Computed values

HfSb (space group P63/mmc, #194) by DFT (r2SCAN) => hafnium 5d occupation number per atom 3.1, mean energy of the filled hafnium 5d states measured from the Fermi level -2.86 eV, antimony 5s occupation number per atom 1.5, mean energy of the filled antimony 5s states measured from the Fermi level -10.36 eV, antimony 5p occupation number per atom 3.7, mean energy of the filled antimony 5p states measured from the Fermi level -3.63 eV
CrIr3 (space group P63/mmc) by DFT (r2SCAN) => chromium 3d occupation number per atom 5.1, mean energy of the filled chromium 3d states measured from the Fermi level -2.52 eV, iridium 5d occupation number per atom 7.8, mean energy of the filled iridium 5d states measured from the Fermi level -3.99 eV
Ce2N4SrZn (space group Cmcm, #63) by DFT (r2SCAN) => nitrogen 2p occupation number per atom 4.1, occupied N 2p band center relative to the valence band maximum -1.55 eV
alpha-TeO2 (space group P41212) by DFT (r2SCAN) => tellurium 5s occupation number per atom 1.4, occupied Te 5s band center relative to the valence band maximum -8.04 eV, tellurium 5p occupation number per atom 1.8, occupied Te 5p band center relative to the valence band maximum -4.43 eV, oxygen 2p occupation number per atom 5.0, occupied O 2p band center relative to the valence band maximum -2.82 eV